Simulation summary

Compound & Symmetry & Case & Method & Heat of formation [eV per atom] \\
\hline
Bi2InSb3Te9 & - & sheet & DFT-PBEsol & -0.1 \\
lithium aluminum disulfide (LiAlS2) & R-3m & - & optB88-vdW & -1.5 \\